Q: What does r²SCAN+rVV10 give for tetragonal Zn2SnO4 [P4122, No. 91]?
A: The formation energy per atom is -1.78 eV per atom.

Q: What does DFT-r2SCAN give for Ba5Ga4Se10 [Fmm2]?
A: The formation energy per atom is -1.62 eV per atom.